Calculated properties

According to LDA, ordered NaMg<sub>0.5</sub>Cd<sub>0.5</sub> (space group P6<sub>3</sub>/mmc) (uniaxial strain ε = +4.5% along [1-100]) has a density of states N(E) averaged over approximately E<sub>F</sub> ± 0.2 eV of 0.476 states/eV per atom, a strain energy of 3.653 meV per atom and a σ<sub>uniaxial</sub> (tensile > 0) of 0.893 GPa.
At the PBEsol level, AlCuNi (space group Cm) (uniaxial strain ε = -1.2% along [001]) shows a density of states N(E) averaged over approximately E<sub>F</sub> ± 0.2 eV of 0.504 states/eV per atom.